Simulation summary

In experiments on unstrained NaF (Fm-3m), the electronic permittivity is 1.74 and the refractive index is 1.3319 (at 405 nm). PBEsol gives rock-salt NaF (+2% biaxial strain in the (111) plane) a relative permittivity εr (electronic contribution, averaged over directions) of 1.879, a directionally averaged long-wavelength refractive index of 1.371 and a birefringence n∥ − n⊥ relative to the optic axis of -0.004. PBE0@PBE gives Na2CO3 in C2/m a theoretical minimum direct band gap of 6.495 eV. PBEsol gives FeCo₅ in P2/m, monoclinic (+1.2% shear strain between [010] and [001]) a magnetization M of 1.7 Bohr magnetons per atom. Tersoff (force field) predicts that SiGe in Pmma, orthorhombic (+3.6% uniaxial strain along [001]) has a ΔE vs. the undeformed cell of 8.907 meV atom⁻¹ and a uniaxial stress (tension positive) of 3.763 GPa. PBEsol predicts that NbCrN₂ in P4/mmm, tetragonal (-1.5% uniaxial strain along [100]) has a V/N of 10 Å³ per atom. PET-MAD-S 1.6 (machine-learned potential) gives W₂MoO₉ in Cmmm, orthorhombic (+2% uniaxial strain along [010], other dimensions held) a ΔE vs. the undeformed cell of 6.377 meV atom⁻¹ and a uniaxial stress (tension positive) of 6.740 GPa. PBE gives Rb₂CuBiCl₆ in P4/mmm, tetragonal a formation energy of -1.2 eV atom⁻¹. PBEsol gives NbCu2 in Fd-3m a density of states within about 0.2 eV of the Fermi energy of 1.529 states/eV per atom. r2SCAN predicts that In6PAs3Sb2 in P3m1 has a V/N of 24 Å³ per atom. r2SCAN gives TaNbO₄ in P2₁/c, monoclinic (-1.5% uniaxial strain along [100]) a density of states within about 0.4 eV of the Fermi energy of 0.394 states/eV per atom, a ΔE vs. the undeformed cell of 1.630 meV atom⁻¹ and a uniaxial stress (tension positive) of -2.770 GPa. LDA predicts that AsTe in Fm-3m, cubic (-0.5% biaxial strain in the (001) plane) has a density of states within about 0.2 eV of the Fermi energy of 0.503 states/eV per atom, an average vF of 15.37 10⁵ m/s, a ΔE vs. the undeformed cell of 0.741 meV atom⁻¹ and a ⟨σ∥⟩ (tension positive) of -0.892 GPa. r2SCAN gives a sheet of Al4Se3S a valence band maximum below the vacuum level of 6.1 eV. PBE predicts that PMnO₃ in P4mm, tetragonal (remark: not the ground state; doubtful) has a density of states within about 0.4 eV of the Fermi energy of 0.647 states/eV per atom. PBEsol gives YB3O6 in Ibam (+2.4% biaxial strain in the (100) plane) a V/N of 10 Å³ per atom. PBE+D3(BJ) predicts that Ga2SeS in P3m1 (P3m1 order with 17% unlike pairs) has a formation energy of -0.6 eV atom⁻¹. LDA predicts that α-PtO₂ in P-3m1, trigonal (+3.6% biaxial strain in the (0001) plane) has a min. optical phonon freq. at Γ (imag. as negative) of 492.2 1/cm.